Computed values

With HSE06 on r²SCAN geometries, we obtain for a Zn atom (bonded to 4 O; 3.59 Å from the defect) at interstitial H (charge -1; as H on metal; nearest metals Zn at 1.6 Å, Ga at 2.0 Å, Zn at 2.2 Å, Zn at 2.8 Å and Ga at 2.9 Å) in amorphous phase of InGaZnO4 (3 K/ps quench) (remark: such values missed their lab check; a learned potential made the glass; usually not the lowest form at this charge) a quadrupole coupling C_Q of ⁶⁷Zn of -18.2 MHz.
With r²SCAN, we obtain for a Zn atom (bonded to 5 O; 3.96 Å from the defect) at interstitial H (charge -1; as H on metal; nearest metals Zn at 1.7 Å, Zn at 1.7 Å, In at 2.7 Å, In at 3.0 Å and Zn at 3.0 Å) in amorphous In-Zn oxide (In:Zn = 1:5) (remark: such values missed their lab check; a learned potential made the glass; usually not the lowest form at this charge; the sign means little, as η is near 1) a quadrupole coupling C_Q of ⁶⁷Zn of 20.1 MHz and a field-gradient asymmetry η of 0.92.
Calculations on a Zn atom (bonded to 5 O at 1.93 to 2.32 Å) in amorphous In-Ga-Zn oxide (In:Ga:Zn = 1:1:2) (defect-free, quenched sample 6) with LAK on r²SCAN geometries (remark: such values missed their lab check; a learned potential made the glass) yield a quadrupole coupling C_Q of ⁶⁷Zn of -23.5 MHz.
With HSE06 on r²SCAN geometries, we obtain for a Zn atom (bonded to 4 O at 1.90 to 2.08 Å) in amorphous ternary oxide containing indium and zinc in a mole ratio of 1 to 3 (pristine, quenched model 2) (remark: such values missed their lab check; a learned potential made the glass) a quadrupole coupling C_Q of ⁶⁷Zn of -29.4 MHz.